{"compound": "InGaPSb", "space_group": "P3m1, trigonal", "system": "neutral antimony vacancy (site 1 of 3), supercell size: 36 atoms", "method": "GGA-PBE", "average outward movement of the atoms coordinating the defect site [Å]": -0.400, "largest displacement of a host atom [Å]": 0.650}
{"compound": "Bi2TiMoO8", "space_group": "C2, monoclinic", "system": "neutral bismuth vacancy (site 2 of 2), supercell size: 24 atoms", "method": "GGA-PBE", "average outward movement of the atoms coordinating the defect site [Å]": 0.265, "largest displacement of a host atom [Å]": 0.665}
{"compound": "Fe6PtNi", "space_group": "Fm-3m, cubic", "system": "neutral platinum vacancy, supercell size: 32 atoms", "method": "GGA-PBE", "average outward movement of the atoms coordinating the defect site [Å]": -0.074, "largest displacement of a host atom [Å]": 0.074}
{"compound": "YSc2N3", "space_group": "P-3m1, trigonal", "system": "neutral yttrium vacancy, supercell size: 36 atoms", "method": "GGA-PBEsol", "average outward movement of the atoms coordinating the defect site [Å]": 0.171, "largest displacement of a host atom [Å]": 0.174}
{"compound": "NbWMo", "space_group": "P3m1, trigonal", "system": "neutral tungsten vacancy, supercell size: 27 atoms", "method": "GGA-PBEsol", "average outward movement of the atoms coordinating the defect site [Å]": -0.036, "largest displacement of a host atom [Å]": 0.152}
{"compound": "Ge3Si5", "space_group": "P3m1", "system": "neutral Si vacancy (site 4 of 5), 32-atom cell", "method": "GGA-PBE", "average outward movement of the atoms coordinating the defect site [Å]": 0.405, "largest displacement of a host atom [Å]": 0.704}
{"compound": "ordered W0.8Mo0.2N", "space_group": "P-6m2, hexagonal", "system": "neutral nitrogen vacancy (site 3 of 3), supercell size: 40 atoms", "method": "r²SCAN", "average outward movement of the atoms coordinating the defect site [Å]": -0.042, "largest displacement of a host atom [Å]": 0.128}
{"compound": "GaAlNP", "space_group": "R3m", "system": "neutral Al vacancy, 28-atom cell", "method": "GGA-PBE", "remark": "doubtful: the result may have an error that comes from the set-up or the analysis", "average outward movement of the atoms coordinating the defect site [Å]": 0.133}
{"compound": "ScGaAl2O6", "space_group": "R3, rhombohedral", "system": "neutral aluminum antisite on the scandium site, supercell size: 40 atoms", "method": "GGA-PBE", "average outward movement of the atoms coordinating the defect site [Å]": -0.208, "largest displacement of a host atom [Å]": 0.208}
{"compound": "ordered W0.5Mo0.5Al5", "space_group": "P312, trigonal", "system": "neutral aluminum vacancy (site 4 of 5), supercell size: 36 atoms", "method": "GGA-PBEsol", "average outward movement of the atoms coordinating the defect site [Å]": -0.036, "largest displacement of a host atom [Å]": 0.128}
{"compound": "B2 RuSi", "system": "neutral ruthenium vacancy, supercell size: 32 atoms", "method": "GGA-PBEsol", "average outward movement of the atoms coordinating the defect site [Å]": -0.113, "largest displacement of a host atom [Å]": 0.113}
{"compound": "Sn3N4", "space_group": "P31c", "system": "neutral N vacancy (site 1 of 4), 28-atom cell", "method": "GGA-PBEsol", "average outward movement of the atoms coordinating the defect site [Å]": -0.095, "largest displacement of a host atom [Å]": 0.165}
{"compound": "RuCuAl", "space_group": "Fmmm, orthorhombic", "system": "neutral copper vacancy, supercell size: 24 atoms", "method": "GGA-PBEsol", "average outward movement of the atoms coordinating the defect site [Å]": -0.077, "largest displacement of a host atom [Å]": 0.142}
{"compound": "ordered ZnS0.75Se0.25", "space_group": "P3m1, trigonal", "system": "neutral zinc vacancy (site 4 of 4), supercell size: 32 atoms", "method": "GGA-PBEsol", "average outward movement of the atoms coordinating the defect site [Å]": -0.149, "largest displacement of a host atom [Å]": 0.163}
{"compound": "YGaAl2N4", "space_group": "P-42m, tetragonal", "system": "neutral gallium antisite on the aluminum site, supercell size: 32 atoms", "method": "GGA-PBEsol", "average outward movement of the atoms coordinating the defect site [Å]": 0.054, "largest displacement of a host atom [Å]": 0.057}
{"compound": "HfSn3O8", "space_group": "C2/m, monoclinic", "system": "neutral tin vacancy (site 1 of 2), supercell size: 36 atoms", "method": "GGA-PBEsol", "average outward movement of the atoms coordinating the defect site [Å]": 0.122, "largest displacement of a host atom [Å]": 0.252}
{"compound": "ordered K0.2Na0.8Cl", "space_group": "Immm, orthorhombic", "system": "neutral chlorine vacancy (site 3 of 3), supercell size: 30 atoms", "method": "GGA-PBEsol", "average outward movement of the atoms coordinating the defect site [Å]": -0.007, "largest displacement of a host atom [Å]": 0.194}
{"compound": "2H-BaCoO3", "space_group": "P6_3/mmc, hexagonal", "system": "neutral cobalt vacancy, supercell size: 30 atoms", "method": "r²SCAN", "average outward movement of the atoms coordinating the defect site [Å]": 0.159, "largest displacement of a host atom [Å]": 0.230}
{"compound": "GeSi5N8", "space_group": "Pm", "system": "neutral Si vacancy (site 2 of 5), 28-atom cell", "method": "GGA-PBE", "average outward movement of the atoms coordinating the defect site [Å]": 0.123, "largest displacement of a host atom [Å]": 0.181}
{"compound": "ordered Sn0.25Ge0.75", "space_group": "R3m, rhombohedral", "system": "neutral germanium vacancy (next to 3 Ge and 1 Sn), supercell size: 28 atoms", "method": "GGA-PBEsol", "average outward movement of the atoms coordinating the defect site [Å]": -0.507, "largest displacement of a host atom [Å]": 2.084}
{"compound": "ordered In1.5Ga0.5O3", "space_group": "R3, rhombohedral", "system": "neutral oxygen vacancy (site 2 of 2), supercell size: 40 atoms", "method": "GGA-PBEsol", "average outward movement of the atoms coordinating the defect site [Å]": -0.009, "largest displacement of a host atom [Å]": 0.267}
{"compound": "BeCd3S2Se2", "space_group": "P3m1, trigonal", "system": "neutral sulfur antisite on the selenium site (next to 3 Be and 1 Cd), supercell size: 32 atoms", "method": "r²SCAN", "average outward movement of the atoms coordinating the defect site [Å]": -0.092, "largest displacement of a host atom [Å]": 0.095}
{"compound": "SnSi7Ge8", "space_group": "Pm", "system": "neutral Ge vacancy (site 5 of 8), 32-atom cell", "method": "GGA-PBEsol", "average outward movement of the atoms coordinating the defect site [Å]": -0.607, "largest displacement of a host atom [Å]": 2.074}
{"compound": "SiC", "space_group": "C2/m, monoclinic", "system": "neutral silicon vacancy (3-fold site), supercell size: 48 atoms", "method": "r²SCAN", "remark": "doubtful: a label or description may not fit the structure that was computed", "average outward movement of the atoms coordinating the defect site [Å]": 0.267}
{"compound": "TiSiC2", "space_group": "R3m, rhombohedral", "system": "neutral carbon vacancy (next to 3 Si and 1 Ti), biaxially strained by -1% in the (0001) plane (ordered-cell indices), supercell of 64 atoms", "method": "GGA-PBEsol", "average outward movement of the atoms coordinating the defect site [Å]": 0.027, "largest displacement of a host atom [Å]": 0.195}
{"compound": "GeSi9C4", "space_group": "Cm", "system": "neutral C vacancy (site 1 of 4), 42-atom cell", "method": "r²SCAN", "average outward movement of the atoms coordinating the defect site [Å]": -0.173, "largest displacement of a host atom [Å]": 0.581}
{"compound": "ordered ZnSe0.5Te0.5", "space_group": "P3m1, trigonal", "system": "neutral tellurium vacancy, supercell size: 36 atoms", "method": "GGA-PBEsol", "average outward movement of the atoms coordinating the defect site [Å]": -0.353, "largest displacement of a host atom [Å]": 0.745}
{"compound": "ordered ZnTe0.25Se0.75", "space_group": "P-43m, cubic", "system": "neutral selenium vacancy, supercell size: 32 atoms", "method": "GGA-PBE", "average outward movement of the atoms coordinating the defect site [Å]": 0.015, "largest displacement of a host atom [Å]": 0.740}
{"compound": "Zr3CN2", "space_group": "P-1, triclinic", "system": "neutral zirconium vacancy (next to 2 C and 4 N), supercell size: 24 atoms", "method": "GGA-PBE", "average outward movement of the atoms coordinating the defect site [Å]": 0.107, "largest displacement of a host atom [Å]": 0.128}
{"compound": "MgNi4O5", "space_group": "R-3m", "system": "neutral Mg-on-Ni antisite (site 2 of 2), 40-atom cell", "method": "GGA-PBEsol", "average outward movement of the atoms coordinating the defect site [Å]": 0.010, "largest displacement of a host atom [Å]": 0.022}
{"compound": "MnMoO4", "space_group": "P2/c, monoclinic", "system": "neutral molybdenum vacancy, supercell size: 24 atoms", "method": "r²SCAN", "remark": "not the ground state", "average outward movement of the atoms coordinating the defect site [Å]": 0.050, "largest displacement of a host atom [Å]": 0.304}
{"compound": "Cd3HgS3Se", "space_group": "P3m1", "system": "neutral Hg vacancy, 32-atom cell", "method": "r²SCAN", "average outward movement of the atoms coordinating the defect site [Å]": -0.145, "largest displacement of a host atom [Å]": 0.244}